Computed values

SnSi3 (R3m) by PBEsol => theoretical gap between the highest occupied and lowest unoccupied levels 0.061 eV
CuSi2N3 (Cmc21), (110) surface, 9.5 Å film by HSE06 => theoretical band gap 3.51 eV
CuAu-I In0.5Al0.5As, neutral point defect As_i, 32 atoms per supercell by HSE03 => net μ_spin per cell 1 μ_B, maximum local spin moment 0.142 μ_B
MgZnAsCl (P3m1, trigonal) by PBE+D3(BJ) => lowest Γ-point phonon frequency excluding acoustic modes (imaginary reported as negative) 39.03 cm⁻¹
SrBi2O4, freestanding sheet by rSCAN => EA 1.86 eV
RbLiF2 (C2/c), (001) surface, 3.9 Å film by HSE06@PBE => E_vac − E_VBM 7.85 eV
ordered Ge0.5Si0.5O2 (C222_1, orthorhombic), (110) facet, 10.2 Å thin film by LDA => EA 4.29 eV
Mg2SnGeO6 (R3) by PBE => theoretical band gap 2.65 eV